First-principles data

We ran GGA-PBE on In3AsSb2 (I-4m2) and found that its cell parameter a is 4.585 Å, its unit-cell edge length c is 19.43 Å, its calculated density is 5.388 g/cm³ and its mean nearest-neighbour distance is 2.788 Å. We ran GGA-PBE on AgIn2 (No. 160) (uniaxially strained by +1.5% along [11-20]) (remark: doubtful: the cells may differ in a second way, such as a distortion that only some of them made, so their differences needn't come from the stated change) and found that its cell parameter a is 3.419 Å, its unit-cell edge length c is 21.15 Å, its calculated density is 7.799 g/cm³, its mean nearest-neighbour distance is 2.919 Å, its min. In–1NN distance is 2.919 Å and its distance from In to its farthest first-shell neighbor is 3.920 Å. We ran GGA-PBE on PbCdSeTe (No. 160) and found that its cell parameter a is 4.353 Å, its unit-cell edge length c is 21.25 Å, its calculated density is 7.518 g/cm³, its mean nearest-neighbour distance is 3.000 Å, its min. Se–1NN distance is 2.920 Å and its distance from Se to its farthest first-shell neighbor is 3.112 Å. We ran rev-vdW-DF2 on Ge2SbGaTe5 (No. 156) (pressure: 3 GPa) and found that its cell parameter a is 4.122 Å, its unit-cell edge length c is 16.28 Å, its calculated density is 6.756 g/cm³, its mean nearest-neighbour distance is 2.889 Å, its min. Ge–1NN distance is 2.898 Å and its distance from Ge to its farthest first-shell neighbor is 2.937 Å. When MgMn2Se4 (No. 227) (spin-unpolarized) is calculated with DFT-LDA, the cell parameter a is 10.21 Å, the calculated density is 5.622 g/cm³ and the mean nearest-neighbour distance is 2.414 Å. We ran r2SCAN+D3(BJ) on TaMo2ReS8 (P2/m) (at 4.5 GPa) and found that its cell parameter a is 5.489 Å, its lattice parameter b is 3.178 Å, its unit-cell edge length c is 11.70 Å, its calculated density is 6.717 g/cm³, its mean nearest-neighbour distance is 2.403 Å and its min. S–1NN distance is 2.391 Å. We ran GGA-PBEsol on a two-dimensional structure of Mo3S4Te2 (uniaxial strain of -1.6% parallel to the shortest primitive vector) and found that its cell parameter a is 3.202 Å, its lattice parameter b is 16.84 Å, its mean nearest-neighbour distance is 2.456 Å, its out-of-plane distance between the outermost atoms is 3.534 Å, its min. Mo–1NN distance is 2.380 Å and its distance from Mo to its farthest first-shell neighbor is 2.706 Å. When CoCuAl (P3m1) is calculated with GGA-PBEsol, the cell parameter a is 2.623 Å, the unit-cell edge length c is 6.006 Å, the calculated density is 6.937 g/cm³ and the mean nearest-neighbour distance is 2.465 Å.